Calculated properties

Ag1 O6 Sr5 (space group C2/m), neutral native Sr interstitial, calculated in a cell of 36 atoms | DFT-PBEsol (remark: doubtful: a label or description may not fit the structure that was computed) | density of states within about 0.4 eV of the Fermi energy 0.243 states/eV per atom
Ga1 In1 S5 Te1 (space group P1) | TASK (remark: doubtful) | hole effective mass (harmonic mean over directions) 3.200 m₀
Au1 Ge1 La2 (space group P4/mmm), In replacing Au, 1 in every 8 substituted | DFT-HSE06 (remark: doubtful: it relaxed to a cell whose proportions differ from the given one's by over 8%) | density of states within about 0.4 eV of the Fermi energy 0.654 states/eV per atom
SrSiO3 (space group Pm-3m), Ge substituting for Si, 1 in 8 | MACE-MPA-0 (machine-learned potential) | substitution energy E<sub>sub</sub> 2.67 eV
Li2Si3GeAs6 (space group P1) | DFT-PBEsol | ΔH<sub>f</sub> -0.16 eV atom⁻¹
Br4 Li2 Mn1 (space group Cmmm) | PBEsol+DMFT | largest screened d-shell local moment in the paramagnetic phase 4.871 μ_B | largest instantaneous d-shell magnetic moment 4.883 μ_B
Hf1 S4 Se4 Sn3 (space group Cm), ultrathin sheet, number of layers: 1 | MACE-MPA-0+D3(BJ) (machine-learned potential) | ΔH<sub>f</sub> -0.61 eV atom⁻¹
Cu1 Rb5 Sb2 (space group R-3m) | DFT-HSE06 | ρ<sub>calc</sub> 3.747 g/cm^3 | average nearest-neighbour interatomic distance 3.277 Å | a-axis length 6.227 Å | c lattice constant 29.08 Å | average distance from Rb to its 8 nearest neighbors 3.866 Å
Hf2Nb3C2N3 (space group C2/m), (100) surface, 4.6 Å film | r²SCAN+SOC | workfunction 4.69 eV
Mo1 Nb2 Ti1 (space group Fm-3m), (110) slab, 9.1 Å slab | r²SCAN+SOC | workfunction 4.45 eV
Al1 Pt1 Sr2 (space group R3m), neutral Al vacancy, 28-atom supercell, referenced to the pure elements | PET-OMat-S (machine-learned potential) | defect formation enthalpy ΔH<sub>f</sub> 1.05 eV
BaTiV2O8 (space group C2/m), (110) surface, 14.1 Å film | DFT (LDA) (remark: doubtful: it includes the strain energy of another functional's geometry) | surface energy σ 1.60 J m⁻²
germanium disulfide (GeS<sub>2</sub>) (space group Fdd2), Cd replacing Ge (site 1 of 2), 1 in every 12 substituted | DFT-HSE06 | theoretical largest E<sub>g</sub> near the Fermi energy 2.909 eV | theoretical occupied-unoccupied gap 2.909 eV; vs experiment: undoped GeS2 (phase not stated): band gap 3.4 eV
Ca2 Ge1 N4 Si1 (space group I-4) | DFT-r2SCAN | theoretical largest E<sub>g</sub> near the Fermi energy 4.281 eV | theoretical occupied-unoccupied gap 4.281 eV
Sb1 Se2 (space group R-3m), ultrathin sheet, number of layers: 1 | DFT (LDA) | density of states within about 0.2 eV of the Fermi energy 0.626 states/eV per atom
Mo3 N4 Ti1 (space group P6<sub>3</sub>/mmc) | SevenNet-l3i5 (machine-learned potential) | elastic stiffness constant C<sub>44</sub> 117.7 GPa | Hill-averaged Poisson ratio 0.336
C1 Ge3 Si3 Sn1 (space group Amm2) | DFT (LDA) (remark: doubtful: it includes the strain energy of another functional's geometry) | ΔH<sub>f</sub> 0.38 eV atom⁻¹
B1 Ga1 Mn1 (space group Cmmm), (110) slab, 11.1 Å slab | optB88-vdW (remark: doubtful: it includes the strain energy of another functional's geometry) | surface energy σ 2.17 J m⁻²
Bi4 Sb1 Y5 (space group I4/m), (110) slab, 13.9 Å slab | OFR2 (remark: doubtful: it includes the strain energy of another functional's geometry) | surface energy σ 0.87 J m⁻²
Mg1 Pd1 Pt1 Ti1 (space group F-43m), neutral Pt-on-Mg antisite defect, 32-atom supercell, referenced to the pure elements | r²SCAN+rVV10+SOC (remark: doubtful: it includes the strain energy of another functional's geometry) | defect formation enthalpy ΔH<sub>f</sub> 0.37 eV
Cs2PoI6 (space group Fm-3m), (111) surface, 20.3 Å film | DFT (LDA) | electron affinity (EA) 4.54 eV
Cr1 Pt12 Ti3 (space group P4/mmm) | DFT-PBEsol | a-axis length 3.892 Å | c lattice constant 15.57 Å
Co2B (space group I4/mcm), Si substituting for Co, 25% Si | DFT-HSE06 | density of states within about 0.4 eV of the Fermi energy 0.121 states/eV per atom | spin polarisation near the Fermi level 25.07 % | total spin moment per cell 3.027 μ_B | largest on-site spin moment 1.543 μ_B
Al4 Co3 (space group R3m) | MEAM (force field) (remark: doubtful: it relaxed to a cell whose proportions differ from the given one's by over 8%) | G<sub>VRH</sub> 50.58 GPa | modulus of elasticity (Hill average) 134.2 GPa | elastic stiffness constant C<sub>11</sub> 220.9 GPa | elastic stiffness constant C<sub>12</sub> 123.0 GPa | elastic stiffness constant C<sub>13</sub> 91.85 GPa | elastic stiffness constant C<sub>33</sub> 148.3 GPa
C5 Nb1 Zr4 (space group R-3m), neutral C vacancy (site 2 of 3), calculated in a cell of 30 atoms | DFT-HSE06 | density of states within about 0.4 eV of the Fermi energy 0.201 states/eV per atom
lithium orthotantalate (Li<sub>3</sub>TaO<sub>4</sub>) (space group P2/c), Zn replacing Li (site 3 of 3), 1 in every 12 substituted | MACE-MPA-0+D3(BJ) (machine-learned potential) | substitution energy E<sub>sub</sub> 3.28 eV
perovskite SmRhO<sub>3</sub>, (100) slab, 11.4 Å slab | DFT-PBEsol | workfunction 4.50 eV
As2 Au1 Pd1 Sr1 (space group P4/nmm), (100) slab, 8.9 Å slab | DFT (LDA) | density of states within about 0.2 eV of the Fermi energy 0.416 states/eV per atom
CaPtP (space group P63/mmc), (11-20) surface, 6.0 Å film | DFT-PBEsol | surface energy σ 1.38 J m⁻²
La4As2TeS (space group Imma) | DFT-HSE06 | density of states within about 0.4 eV of the Fermi energy 0.335 states/eV per atom
Co1 Ga1 Pd1 Ti1 (space group I-4m2), Zn replacing Ga, 1 in every 8 substituted | DFT-r2SCAN | density of states within about 0.4 eV of the Fermi energy 0.441 states/eV per atom
Hf1 Ni11 P1 (space group C2/m), neutral Ni vacancy (next to 10 Ni), calculated in a cell of 26 atoms | DFT-r2SCAN | average outward movement of the atoms coordinating the defect site -0.073 Å | greatest distance moved by any host atom 0.161 Å